Simulation summary

compound & case & method & d$_{min}$(Zr–O) [angstrom] & max. Zr-O bond distance [angstrom] \\
\hline
hydroxylated monoclinic ZrO$_2$(001) surface (7.5 bridging OH/nm²) & surface Zr atom (bonded to 7 O; 1.5 Å below the surface's top heavy atom; one of 4 alike) & r2SCAN+rVV10 & 2.02 & 2.29 \\